First-principles data

At the PW6B95-D3(BJ)//ωB97X-D3(BJ) level, the gas-phase Co(CH2CHCH2)(CO)3 + Si2H6 silylation product complex before separation into Co(SiH3)(CO)3 and SiH3CH2CHCH2 (spin multiplicity 1) (remark: not checked against measurements) shows an enthalpy relative to the separated reactants at 298 K of -53.7 kJ mol⁻¹.

At the r²SCAN-D4//ωB97X-D3(BJ) level, the reactant complex of the gas-phase ligand exchange Ir(acac)(CO)2 + AlCl3 → IrCl(CO)2 + Al(acac)Cl2 (singlet; acac: acetylacetonate) (remark: not checked against measurements) shows an enthalpy relative to the separated reactants at 298 K of -98.7 kJ mol⁻¹.

At the r²SCAN-D4//ωB97X-D3(BJ) level, the reactant complex of the gas-phase oxidative addition Ir(MeCp) + SiH2Cl2 → IrH(SiHCl2)(MeCp) (spin triplet) (remark: not checked against measurements; strong spin-orbit coupling is left out) shows an enthalpy relative to the separated reactants at 298 K of -121.2 kJ mol⁻¹.

At the ωB97M-V//ωB97X-D3(BJ) level, the product complex for the gas-phase ligand-exchange reaction TiF4 + Al(CH3)2Cl → TiClF3 + Al(CH3)2F (spin multiplicity 1) (remark: not checked against measurements) shows an enthalpy relative to the separated reactants at 298 K of -97.3 kJ mol⁻¹.

According to r²SCAN-D4//ωB97X-D3(BJ), an intermediate in the gas-phase exchange of ligands between MoOCl3 and BH3 to give MoH(O)Cl2 and BH2Cl (doublet, with both the old and the new bonds) (remark: not checked against measurements) has an enthalpy relative to the separated reactants at 298 K of -104.3 kJ mol⁻¹.

At the r²SCAN-D4//ωB97X-D3(BJ) level, the reactant complex of the gas-phase insertion SiH(N(CH3)2)3 + SiH2 → CH3N(CH3)Si(N(CH3)2)(SiH3)N(CH3)CH3 (singlet) (remark: not checked against measurements) shows an enthalpy relative to the separated reactants at 298 K of -127.3 kJ mol⁻¹.

At the PW6B95-D3(BJ)//ωB97X-D3(BJ) level, the reactant complex of the gas-phase ligand exchange Cu(hfac)(vtms) + AlH3 → CuH(vtms) + AlH2(hfac) (singlet; hfac: hexafluoroacetylacetonate, vtms: vinyltrimethylsilane, SiC5H12) (remark: not checked against measurements) shows an enthalpy relative to the separated reactants at 298 K of -69.0 kJ mol⁻¹.

At the PBE0-D3(BJ)//ωB97X-D3(BJ) level, the reactant complex of the gas-phase oxidative addition Ir(acac)(CO) + SiH2Cl2 → IrH(SiHCl2)(acac)(CO) (singlet; acac: acetylacetonate) (remark: not checked against measurements) shows an enthalpy relative to the separated reactants at 298 K of -100.9 kJ mol⁻¹.